Simulation summary

MoCp(CO)2(NO) adsorbed on Mo(110) precovered with 9.1 CO per nm², in-plane cell area 1.75 nm² / r2SCAN+rVV10//rev-vdW-DF2 (remark: the same calculation in rev-vdW-DF2 missed its lab check on clean surfaces; an adsorbed state may be short-lived) / adsorption energy (negative if bound) -5.61 eV